First-principles data

According to HSE06 + spin-orbit coupling, the In0.25Ga0.75As0.6875Sb0.3125–In0.25Ga0.75As0.4375Sb0.5625 heterointerface, (001) orientation, at the in-plane lattice constant of InP has a conduction band offset of In0.25Ga0.75As0.4375Sb0.5625 with respect to In0.25Ga0.75As0.6875Sb0.3125 of 0.148 eV, a valence band offset of In0.25Ga0.75As0.6875Sb0.3125 with respect to In0.25Ga0.75As0.4375Sb0.5625 of -0.251 eV, a theoretical band gap of In0.25Ga0.75As0.6875Sb0.3125 of 0.550 eV and a theoretical band gap of In0.25Ga0.75As0.4375Sb0.5625 of 0.447 eV.